Computed values

Formula; Space group; System; Method; Remark; Isotropic ¹⁷⁷Hf hyperfine coupling a [MHz]; Axial ¹⁷⁷Hf hyperfine coupling b (A∥ = a + 2b) [MHz]
monoclinic hafnium oxide; P2_1/c; O self-interstitial (O_i), charge -1, spin 1/2, about C1 symmetry, nucleus: Hf with 8 O at 2.06 to 2.31 Å, 2.1 Å from the atom with the most spin; DFT-HSE06; "this charge is never the stable one; the isotropic part lacks core polarization"; -26.8; -0.59